Simulation summary

Cu4Au5Ge in No. 123 was studied in DFT-r2SCAN, where its formation energy from the elements equals 0.02 eV per atom. Within r2SCAN+rVV10, FrZnCmSe3 in No. 63 is found to have a formation energy from the elements of -1.57 eV per atom. Ag2InSnSe4 in Pmn21 was studied in r2SCAN+rVV10, where its formation energy from the elements equals -0.34 eV per atom. Within DFT-r2SCAN, LaNiCu11 in No. 12 is found to have a formation energy from the elements of -0.06 eV per atom.